the reaction cyclo[CH(CH(CH3)2)CH2CH2CH(CH3)CH2CH2]* → cyclo[C(CH(CH3)2)CH2CH2CH(CH3)CH2CH2]* + H* on Ru(10-11) was studied in rev-vdW-DF2 (remark: a lower path, on which other bonds change too, may exist), where its TS C···H distance (bond cleavage) equals 1.63 angstrom, its ν‡ (magnitude of the imaginary frequency, fixed slab) equals 765 cm^-1, its net atomic Bader charges summed over the adsorbate in the transition state equals -0.12 e and its zero-point energy correction to the forward activation energy equals -0.18 eV.